Simulation summary

compound & space group & system & method & remark & isotropic hf interaction constant a of ⁶⁹Ga [MHz] & Ga-69 dipolar hyperfine constant A_dip (A∥ = A_iso + 2A_dip) [MHz] \\
\hline
wurtzite gallium(III) nitride & P63mc & P_N-V_N, charge 0, spin 1/2, about Cs symmetry, nucleus: Ga with 3 N at 1.94 to 1.99 Å, with the most spin, mean of 2 alike & DFT-HSE06 & the isotropic part lacks core polarization & 743 & 36.3 \\
β-Ga2O3 & C2/m & Al on Ga's site next to a vacancy of Ga, charge -1, spin 1, on the Ga site with 4 O at a mean 1.84 Å and the Ga site with 4 O at a mean 1.84 Å, about C2h symmetry, nucleus: Ga with 4 O at 1.82 to 1.88 Å, 3.23 Å from the atom with the most spin, mean of 4 alike & PBEsol on HSE06 geometries & the isotropic part lacks core polarization & -2.35 & 0.19 \\